First-principles data

Formula & Symmetry & Case & Theory & Remark & Result \\
\hline
Cr3W5 & Im-3m & - & PET-OMat-S (machine-learned potential) & - & lowest optical-branch frequency at the BZ center (negative for an imaginary mode) 103.8 cm-1 \\
WMoRh2 & I4/mmm & - & PET-OMAD-S (machine-learned potential) & - & ΔHf -0.17 eV/atom \\
Na4H2O2BrCl & Pm & uniaxial strain ε = -2% along [010] & r2SCAN & without LO-TO splitting & maximum zone-center phonon frequency (no LO-TO splitting) 3766 cm-1 \\
GaSc3SeTe5 & Pm & - & SCAN+rVV10 & - & DOS near EF (about ±0.2 eV) 0.093 states/eV per atom \\